Task: estimate the PBEsol result for SrCo2ZrO6 (space group P4/mmm) (at 3 GPa).
Answer: volume 9.9 Å³ per atom

Task: estimate the SevenNet-0 (machine-learned potential) result for Ba₂ZrSnO₆ (space group P4/mmm) (+1.2% (110) biaxial strain).
Answer: energy relative to the unstrained cell 3.849 meV/atom and mean in-plane stress, positive in tension 3.341 GPa